Computed values

* MgV5Ru6, (001) film, about 13 Å thick ({110} on the underlying cubic axes): rev-vdW-DF2 near-Fermi-level density of states (DOS, window half-width ≈ 0.2 eV) 0.943 states/eV per atom
* tetragonal TiVZn$_{4}$ (110) (P4/mmm), 5.8 Å film: DFT-HSE06 (remark: doubtful: the cells may be in different spin or electronic states, so their differences needn't come from the stated change) near-Fermi-level density of states (DOS, window half-width ≈ 0.2 eV) 0.517 states/eV per atom
* orthorhombic SrMgAg (001) (Pnma), 8.8 Å film: vdW-DF-cx (remark: doubtful) near-Fermi-level density of states (DOS, window half-width ≈ 0.2 eV) 0.633 states/eV per atom
* orthorhombic Ti$_{5}$Ge (010) (Cmmm), 6.4 Å film: r2SCAN+SOC near-Fermi-level density of states (DOS, window half-width ≈ 0.2 eV) 1.940 states/eV per atom
* tetragonal W$_{2}$MoGe$_{3}$Si$_{3}$ (110) (I4mm), 4.6 Å film: DFT-PBEsol near-Fermi-level density of states (DOS, window half-width ≈ 0.2 eV) 0.746 states/eV per atom
* tetragonal Ti$_{3}$Nb$_{2}$Ru$_{5}$ (P4/mmm): vdW-DF3-opt2 near-Fermi-level density of states (DOS, window half-width ≈ 0.2 eV) 0.711 states/eV per atom
* BaZnGa (Pnma), (010) surface, 9.7 Å film: vdW-DF-cx near-Fermi-level density of states (DOS, window half-width ≈ 0.2 eV) 0.512 states/eV per atom
* hexagonal Ti$_{4}$AlSiN$_{2}$ (11$\bar{2}$0) (P$\bar{6}$m2), 7.4 Å film: r2SCAN+D3(BJ) near-Fermi-level density of states (DOS, window half-width ≈ 0.2 eV) 0.585 states/eV per atom
* Ca2Pd4InSn (P-3m1), (10-10) surface, 3.9 Å film: AM05 (remark: doubtful) near-Fermi-level density of states (DOS, window half-width ≈ 0.2 eV) 0.669 states/eV per atom
* tetragonal Zr$_{2}$Ti$_{2}$BiSb (100) (I4mm), 6.0 Å film: HLE17 near-Fermi-level density of states (DOS, window half-width ≈ 0.2 eV) 1.397 states/eV per atom
* tetragonal Sc$_{3}$Rh$_{2}$Ag (110) (P4/mmm), 6.8 Å film: BEEF-vdW near-Fermi-level density of states (DOS, window half-width ≈ 0.2 eV) 0.717 states/eV per atom
* orthorhombic ZrAuGa (010) (Pnma), 8.0 Å film: DFT-HSE06 near-Fermi-level density of states (DOS, window half-width ≈ 0.2 eV) 0.609 states/eV per atom
* rhombohedral Mg$_{2}$Pd$_{3}$Sn$_{2}$ (11$\bar{2}$0) (R3m), 9.0 Å film: DFT-PBEsol near-Fermi-level density of states (DOS, window half-width ≈ 0.2 eV) 0.423 states/eV per atom
* tetragonal LaRuFeSi$_{2}$ (I$\bar{4}$m2): DFT-PBEsol near-Fermi-level density of states (DOS, window half-width ≈ 0.2 eV) 0.588 states/eV per atom, shear modulus (VRH average) 74.24 GPa, Hill-averaged Young's modulus 187.4 GPa, C11 237.1 GPa, C12 119.3 GPa, C13 82.69 GPa
* tetragonal Nb$_{4}$Mo (110) (I4/m), 15.4 Å film: DFT (LDA) near-Fermi-level density of states (DOS, window half-width ≈ 0.2 eV) 1.050 states/eV per atom
* AlB2-type BaGa$_{2}$ (11$\bar{2}$0), 17.5 Å film: DFT-HSE06 near-Fermi-level density of states (DOS, window half-width ≈ 0.2 eV) 0.604 states/eV per atom